Computed values

Formula, Case, Functional, Average length of the Ir–Cl bonds [angstrom], Average length of the Ir–C bonds [angstrom], ⟨d(Ir–Ir)⟩ for bridged pairs [angstrom], Shortest intermolecular H···H distance [angstrom], Smallest intermolecular Cl–H separation [angstrom], Smallest intermolecular Cl–C separation [angstrom]
solid Ir2(cod)2Cl2, "molecular crystal, space group Pbca, Z = 8", rev-vdW-DF2, 2.409, 2.112, 2.892, 2.01, 2.76, 3.38